Simulation summary

SrNb2C2 (P2/m, #10) ((010) in-plane biaxial strain of +1%) was studied in DFT (r2SCAN), where its mean atomic volume equals 18 Å³ per atom.